Simulation summary

With ωB97M-V/C-PCM//B3LYP-D4, we obtain for the reaction of the HF$_{2}$⁻ anion with In(OH)$_{2}$(H$_{2}$O)–PH$_{2}$ (model compound for InP) that cleaves the In–P linkage in water (3 additional explicit water molecules, 1 M etchant, pathway in which the metal first binds the incoming group) (remark: this method missed its lab check; the change with temperature is unreliable; the metal has fewer neighbors than in many solids, so may react far more easily than its film; the metal may hold too few waters; ωB97M-V's barriers on metals are below measured ones) a log10 of the reaction rate per bond in 1/s from the Eyring equation at 80 °C with 1 M etchant of -0.4.
With DLPNO-CCSD(T)/CBS//B3LYP-D4 plus ωB97M-V/SMD solvation, we obtain for the aqueous cleavage of the Si-Si bond of Si(OH)3-SiH3 (a cluster model of silicon) by HCl (3 further explicit waters, etchant at 1 mol/L, its parts already together, direct path with no adduct) (remark: this method missed its lab check; the change with temperature is unreliable) a per-bond log10 TST rate (rate in s⁻¹) for 1 M preassociated etchant at T = 80 °C of -7.6.
Calculations on the reaction in water of the HF$_{2}$⁻ anion with the silicon nitride model compound Si(NH$_{2}$)$_{2}$F-NHSiH$_{3}$ to break the Si–N bond (3 extra explicit H2O, [etchant] = 1 M, associative pathway) with PBE0-D3(BJ)/SMD//B3LYP-D4 (remark: this method missed its lab check; the change with temperature is unreliable; probably overstates the barrier, as another protonated group would leave first; another path, with a much lower barrier, may be taken instead; ωB97M-V's Si-N barriers are far below those from measured etch rates) yield a log10 of the reaction rate per bond in 1/s from the Eyring equation at 80 °C with 1 M etchant of 3.8.
With ωB97M-V/C-PCM//B3LYP-D4, we obtain for the aqueous cleavage of the Ge-Ge bond of GeH(GeH3)(SiH3)-GeH3 (a cluster model of SiGe) by OH⁻ (3 further explicit waters, etchant at 1 mol/L, direct path with no adduct) (remark: this method missed its lab check; the change with temperature is unreliable; ωB97M-V's barriers for Ge and SiGe are far above those from measured etch rates) a log10 of the reaction rate per bond in 1/s from the Eyring equation at 80 °C with 1 M etchant of -4.4.
With PBE0-D3(BJ)/SMD//B3LYP-D4, we obtain for the aqueous cleavage of the Si-Si bond of Si(SiH3)2(OH)-SiH3 (a cluster model of silicon) by OH⁻ (1 further explicit water, etchant at 1 mol/L, associative path) (remark: this method missed its lab check; the change with temperature is unreliable; with so few waters the separated reactants lie too high, so the etchant seems too reactive) a log10 of the reaction rate per bond in 1/s from the Eyring equation at 80 °C with 1 M etchant of 3.2.
With ωB97M-V/C-PCM//B3LYP-D4, we obtain for the aqueous cleavage of the Si-N bond of Si(OSiH3)(NH2)2-NHSiH3 (a cluster model of silicon oxynitride) by HF (3 further explicit waters, etchant at 1 mol/L, associative path) (remark: this method missed its lab check; the change with temperature is unreliable; probably overstates the barrier, as another protonated group would leave first; ωB97M-V's Si-N barriers are far below those from measured etch rates) a log10 of the reaction rate per bond in 1/s from the Eyring equation at 80 °C with 1 M etchant of 3.1.
With ωB97M-V/C-PCM//B3LYP-D4, we obtain for the cleavage of the Ge–H bond in the Ge(SiH$_{3}$)$_{2}$F–H cluster model of SiGe by HF$_{2}$⁻ in aqueous solution (direct mechanism with no adduct intermediate, 3 additional explicit waters, etchant concentration 1 mol/L) (remark: this method missed its lab check; the change with temperature is unreliable; ωB97M-V's barriers for Ge and SiGe are far above those from measured etch rates) a log10 of the reaction rate per bond in 1/s from the Eyring equation at 80 °C with 1 M etchant of -6.7.
Calculations on the oxidation of the Si-Si bond in the silicon cluster model Si(OH)$_{3}$-SiH$_{3}$ by aqueous H$_{2}$O$_{2}$/HF (3 additional explicit water molecules, 1 M preassociated etchant, stepwise oxidation) with PBE0-D3(BJ)/SMD//B3LYP-D4 (remark: this method missed its lab check; the change with temperature is unreliable) yield a per-bond log10 TST rate (rate in s⁻¹) for 1 M preassociated etchant at T = 80 °C of -0.5.
Calculations on the aqueous cleavage of the Si-C bond of Si(OH)3-CH2SiH3 (a cluster model of SiC or SiCO) by F⁻ (1 further explicit water, etchant at 1 mol/L, associative path) with DLPNO-CCSD(T)/CBS//B3LYP-D4 plus ωB97M-V/SMD solvation (remark: this method missed its lab check; the change with temperature is unreliable; B3LYP-D4 and ωB97M-V disagree, so the saddle may be misplaced; with so few waters the separated reactants lie too high, so the etchant seems too reactive) yield a log10 of the reaction rate per bond in 1/s from the Eyring equation at 80 °C with 1 M etchant of -1.8.
With ωB97M-V/C-PCM//B3LYP-D4, we obtain for the aqueous cleavage of the Si-C bond of Si(OH)3-CH3 (a cluster model of a low-k organosilicate) by water (helped by NH3) (3 further explicit waters, etchant at 1 mol/L, associative path) (remark: this method missed its lab check; the change with temperature is unreliable) a log10 of the reaction rate per bond in 1/s from the Eyring equation at 80 °C with 1 M etchant of -12.5.
Calculations on the reaction of the F⁻ ion with SiH(SiH$_{3}$)$_{2}$-H (a cluster model of Si) in water that breaks the Si-H bond (1 further explicit water, etchant at 1 mol/L, associative path) with LC-ωPBE-D3(BJ)/SMD//B3LYP-D4 (remark: this method missed its lab check; the change with temperature is unreliable; with so few waters the separated reactants lie too high, so the etchant seems too reactive) yield a log10 of the reaction rate per bond in 1/s from the Eyring equation at 80 °C with 1 M etchant of -0.3.
Calculations on the cleavage of the Ga–O bond in the Ga(OH)$_{2}$(H$_{2}$O)–OSn(OH)$_{3}$ cluster (a model of In, Ga, Zn or Sn oxide, e.g. IGZO or ITO) by aqueous HF (3 additional explicit water molecules, 1 M etchant, pathway in which the metal first binds the incoming group) with PBE0-D3(BJ)/SMD//B3LYP-D4 (remark: this method missed its lab check; the change with temperature is unreliable; the metal has fewer neighbors than in many solids, so may react far more easily than its film; the metal may hold too few waters; ωB97M-V's barriers on metals are below measured ones; forms with a further bridge, which can be much lower, were left out) yield a log10 of the reaction rate per bond in 1/s from the Eyring equation at 80 °C with 1 M etchant of 6.2.
Calculations on aq. H$_{2}$O$_{2}$ oxidation of Ge(SiH$_{3}$)$_{2}$(OH)-SiH$_{3}$ (Ge-Si bond, SiGe cluster model) (3 additional explicit water molecules, 1 M etchant, stepwise oxidation) with PBE0-D3(BJ)/SMD//B3LYP-D4 (remark: this method missed its lab check; the change with temperature is unreliable; ωB97M-V's barriers for Ge and SiGe are far above those from measured etch rates) yield a log10 of the reaction rate per bond in 1/s from the Eyring equation at 80 °C with 1 M etchant of -3.2.
Calculations on the aqueous cleavage of the Si-O bond of Si(OH)2-O in the ring Si(OH)2O(SiH2O) (a cluster model of strained SiO2) by water (helped by H3PO4) (3 extra explicit H2O, [etchant] = 1 M, associative pathway) with ωB97M-V/C-PCM//B3LYP-D4 (remark: this method missed its lab check; the change with temperature is unreliable) yield a log10 of the reaction rate per bond in 1/s from the Eyring equation at 80 °C with 1 M etchant of 6.8 and a log10 of the reaction rate per bond in 1/s from the Eyring equation at 160 °C with 1 M etchant of 6.0.
Calculations on acid hydrolysis of the Y–O bond in the Y$_{2}$O$_{3}$ cluster model Y(OH)F(H$_{2}$O)-OY(OH)$_{2}$(H$_{2}$O) by aqueous H$_{3}$O⁺ (hydrolytic pathway, 1 M etchant, 3 added explicit waters) with r2SCAN-D4/SMD//B3LYP-D4 (remark: this method missed its lab check; the change with temperature is unreliable; the metal has fewer neighbors than in many solids, so may react far more easily than its film; the metal may hold too few waters; ωB97M-V's barriers on metals are below measured ones; forms with a further bridge, which can be much lower, were left out) yield a log10 of the reaction rate per bond in 1/s from the Eyring equation at 80 °C with 1 M etchant of 6.9 and a log10 of the reaction rate per bond in 1/s from the Eyring equation at 160 °C with 1 M etchant of 7.8.
With ωB97M-V/C-PCM//B3LYP-D4, we obtain for boron–fluorine bond rupture by water in [B(OH)$_{3}$–F]⁻(aq) (3 further explicit waters, in pure water, dissociative path) (remark: this method missed its lab check; the change with temperature is unreliable) a log10 of the per-bond transition state theory rate in s⁻¹ at 80 °C in pure H2O of 6.8 and a log10 of the per-bond transition state theory rate in s⁻¹ at 160 °C in pure H2O of 6.4.
Calculations on the aqueous cleavage of the Si-F bond of Si(SiH3)3-F (a cluster model of silicon after a halogen's etch) by HO2⁻ (keeping its O-O bond) (3 extra explicit H2O, [etchant] = 1 M, associative pathway) with DLPNO-CCSD(T)/CBS//B3LYP-D4 plus ωB97M-V/SMD solvation (remark: this method missed its lab check; the change with temperature is unreliable) yield a log10 of the reaction rate per bond in 1/s from the Eyring equation at 80 °C with 1 M etchant of 5.4.
Calculations on the reaction of the HF$_{2}$⁻ anion with Si(GeH$_{3}$)$_{2}$(OH)–GeH$_{3}$ (model compound for SiGe) that cleaves the Si–Ge linkage in water (3 extra explicit H2O, [etchant] = 1 M, associative pathway) with ωB97M-V/C-PCM//B3LYP-D4 (remark: this method missed its lab check; the change with temperature is unreliable; ωB97M-V's barriers for Ge and SiGe are far above those from measured etch rates) yield a log10 of the reaction rate per bond in 1/s from the Eyring equation at 80 °C with 1 M etchant of 2.0.
Calculations on Ge-O cleavage by aqueous HO$_{2}$⁻ (O-O bond preserved) in a Ge(OH)$_{3}$-OGe(OH)$_{3}$ cluster representing GeO$_{2}$ (3 extra explicit H2O, [etchant] = 1 M, associative pathway) with ωB97M-V/C-PCM//B3LYP-D4 (remark: this method missed its lab check; the change with temperature is unreliable) yield a log10 of the reaction rate per bond in 1/s from the Eyring equation at 80 °C with 1 M etchant of 5.6.
Calculations on Ga–O bond cleavage in the gallium silicate cluster model [Ga(OH)$_{3}$–OSi(OH)$_{3}$]⁻ by aqueous HCl (3 extra explicit H2O, [preassociated etchant] = 1 M, via initial coordination of the entering group to the metal) with PBE0-D3(BJ)/SMD//B3LYP-D4 (remark: this method missed its lab check; the change with temperature is unreliable; the metal has fewer neighbors than in many solids, so may react far more easily than its film; the metal may hold too few waters; ωB97M-V's barriers on metals are below measured ones; forms with a further bridge, which can be much lower, were left out) yield a per-bond log10 TST rate (rate in s⁻¹) for 1 M preassociated etchant at T = 80 °C of 6.3.
Calculations on the oxidation of the Si–Si bond in the silicon cluster model SiH$_{2}$(OH)-SiF$_{3}$ by HO$_{2}$⁻ in aqueous solution (3 additional explicit water molecules, 1 M etchant, stepwise oxidation) with LC-ωPBE-D3(BJ)/SMD//B3LYP-D4 (remark: this method missed its lab check; the change with temperature is unreliable) yield a log10 of the reaction rate per bond in 1/s from the Eyring equation at 80 °C with 1 M etchant of 4.6.
With r2SCAN-D4/SMD//B3LYP-D4, we obtain for the aqueous cleavage of the In-O bond of In(OH)2(H2O)-OSn(OH)3 (a cluster model of an oxide of In, Ga, Zn or Sn, such as IGZO or ITO) by HF2⁻ (3 additional explicit water molecules, 1 M etchant, pathway in which the metal first binds the incoming group) (remark: this method missed its lab check; the change with temperature is unreliable; rough, as its top isn't a saddle; the metal has fewer neighbors than in many solids, so may react far more easily than its film; the metal may hold too few waters; ωB97M-V's barriers on metals are below measured ones; forms with a further bridge, which can be much lower, were left out) a log10 of the reaction rate per bond in 1/s from the Eyring equation at 80 °C with 1 M etchant of 8.3.
Calculations on the attack of water that breaks the Ge–Ge bond of the SiGe cluster model GeH(SiH$_{3}$)$_{2}$-GeH$_{3}$ in the aqueous phase (+3 explicit H2O, pure H2O, direct, no adduct) with PBE0-D3(BJ)/SMD//B3LYP-D4 (remark: this method missed its lab check; the change with temperature is unreliable; ωB97M-V's barriers for Ge and SiGe are far above those from measured etch rates) yield a log10 of the per-bond transition state theory rate in s⁻¹ at 80 °C in pure H2O of -15.7 and a log10 of the per-bond transition state theory rate in s⁻¹ at 160 °C in pure H2O of -11.8.
Calculations on the hydrolytic cleavage by liquid water of the Si–O bond in Si(NH$_{2}$)$_{2}$(OH)-OSiH$_{3}$ (a molecular model of SiO_xN_y) (model with 3 extra explicit waters, reacting associatively in pure water) with DLPNO-CCSD(T)/CBS//B3LYP-D4 plus ωB97M-V/SMD solvation (remark: this method missed its lab check; the change with temperature is unreliable; probably overstates the barrier, as another protonated group would leave first) yield a log10 of the per-bond transition state theory rate in s⁻¹ at 80 °C in pure H2O of 0.9 and a log10 of the per-bond transition state theory rate in s⁻¹ at 160 °C in pure H2O of 1.5.